Calculated properties

Ti₃TaN₂ (titanium tantalum nitride) (space group Cmcm), (0 1 0) surface plane by r²SCAN => surface energy 2.68 J/m^2